Si2CN4 in Aea2, Mg on Si's site, with the pure elements as reservoirs; rev-vdW-DF2 with HSE06 band edges (remark: not converged with the cell's size; not checked against measurements); defect formation enthalpy with the Fermi energy at midgap 1.69 eV; favored charge state for the Fermi level at the gap center -2 e